DFT results

formula & space group & case & theory & remark & electron affinity χ [eV] \\
\hline
Bi2STeI2 & - & neutral antisite S on the Te sublattice in a sheet, simulation box of 36 atoms & HISS & doubtful & 4.70 \\
CsAc2F7 & Cmmm & (100) surface, 7.8 Å film & r²SCAN & - & 1.44 \\
ZrGeO4 & P21/c & (010) surface, 9.3 Å film & LDA & - & 5.17 \\
PbSn4SeTe4(100) surface & I4/mmm & 4.4-Å-thick slab & PBEsol & - & 3.70 \\
lithium barium calcium phosphide (Li2BaCaP2) & P-3m1 & (11-20) facet, 6.6-Å-thick slab & HSE06 & - & 2.24 \\
Al2B4N5P & R3 & atomically thin sheet, 1L nanosheet & LDA & doubtful & 3.98 \\
AgBiF4 & P4/mmm & (101) surface, 9.8 Å film & r²SCAN & - & 3.82 \\
cadmium tin selenide (CdSn3Se4) & R-3m & (10-10) facet, 6.0-Å-thick slab & HSE06 & - & 4.57 \\